Computed values

WC predicts that the TiNbO4 (100) surface (space group I-4m2, no. 119) (7.8 Å film) (remark: doubtful: it includes the strain energy of another functional's geometry) has a surface energy per unit area of 0.71 J/m^2.

PET-OMat-S (machine-learned potential) predicts that the (11-20) surface of NiPd (space group R-3m) (4.0 Å film) has a surface energy per unit area of 1.73 J/m^2.

SevenNet-0 (machine-learned potential) predicts that the (111) surface of L12 Fe3Pt (space group Pm-3m) (8.6 Å film) has a surface energy per unit area of 1.43 J/m^2.

GGA-PBE predicts that the (0001) surface of WPb2 (space group P6222) (7.6 Å film) has a surface energy per unit area of 0.60 J/m^2.

MACE-MPA-0 (machine-learned potential) predicts that the HCdOCl (11-20) surface (space group P63mc, no. 186) (7.3 Å film) has a surface energy per unit area of 0.31 J/m^2.

bond-order (force field) gives the (110) surface of zinc-blende GaAs (space group F-43m) (6.1 Å film) a surface energy per unit area of 1.09 J/m^2. Experiment gives it a surface energy of 0.87 J/m² ((110) face, fracture energy, fracture experiments).

GGA-PBEsol predicts that the theta-Al2O3 (100) surface (11.5 Å film) has a surface energy per unit area of 0.75 J/m^2. As measured, Al2O3 (phase not stated) has a mean surface energy of 0.905 J/m² (polycrystal).

Stillinger-Weber (force field) predicts that the (11-20) surface of Cd4HgSSe4 (space group R3m) (8.6 Å film) has a surface energy per unit area of 0.75 J/m^2.

r²SCAN gives the (11-20) surface of Co2AsI (space group P-6m2) (7.2 Å film) (remark: doubtful: it includes the strain energy of another functional's geometry) a surface energy per unit area of 0.48 J/m^2.

r²SCAN predicts that the (010) surface of CoNiGeSi (space group Pmc21) (11.6 Å film) (remark: doubtful: it includes the strain energy of another functional's geometry) has a surface energy per unit area of 2.31 J/m^2.

WC predicts that the Ga2AlP3 (11-20) surface (space group P3m1, no. 156) (7.7 Å film) (remark: doubtful: it includes the strain energy of another functional's geometry) has a surface energy per unit area of 0.94 J/m^2.

GGA-PBE gives the Ag4WO4 (001) surface (space group I4/mmm, no. 139) (9.7 Å film) (remark: doubtful: it includes the strain energy of another functional's geometry) a surface energy per unit area of 0.11 J/m^2.

GGA-PBE predicts that the (110) surface of CoAg (space group P4/nmm) (3.9 Å film) (remark: doubtful: it includes the strain energy of another functional's geometry) has a surface energy per unit area of 1.50 J/m^2.

BLYP predicts that the covellite CuS (0001) surface (22.0 Å film) has a surface energy per unit area of 0.45 J/m^2.

GGA-PBE gives the TlAs (110) surface (space group F-43m, no. 216) (13.5 Å film) a surface energy per unit area of 0.30 J/m^2.

PET-MAD-S 1.6 (machine-learned potential) gives the cubic VC (001) surface (18.8 Å film) a surface energy per unit area of 1.25 J/m^2. Experiment gives VC (Fm-3m) a mean surface energy of 1.35 J/m².

GGA-PBEsol gives the CSi3 (11-20) surface (space group R3m, no. 160) (4.9 Å film) a surface energy per unit area of 1.18 J/m^2.

r2SCAN+rVV10 gives the CdHg2SeTe2 (11-20) surface (space group P3m1, no. 156) (4.6 Å film) (remark: doubtful: it includes the strain energy of another functional's geometry) a surface energy per unit area of 0.25 J/m^2.

PET-MAD-S 1.6 (machine-learned potential) gives the TaW2 (10-10) surface (space group P-3m1, no. 164) (7.9 Å film) a surface energy per unit area of 3.57 J/m^2.

PET-OMat-S (machine-learned potential) gives the TiW4 (110) surface (space group C2/m, no. 12) (8.4 Å film) a surface energy per unit area of 3.35 J/m^2.

GGA-PBE predicts that the NiSbS (001) surface (space group P213, no. 198) (8.9 Å film) has a surface energy per unit area of 0.43 J/m^2.

GGA-PBE predicts that the (10-10) surface of MoN (space group P63/mmc) (9.9 Å film) has a surface energy per unit area of 1.89 J/m^2.

LDA (VWN) predicts that the (0001) surface of rhombohedral Sb (space group R-3m) (11.1 Å film) (remark: doubtful: it includes the strain energy of another functional's geometry) has a surface energy per unit area of 0.35 J/m^2.

GGA-PBE gives the (101) surface of SrCo2As2 (space group I4/mmm) (7.5 Å film) a surface energy per unit area of 0.85 J/m^2.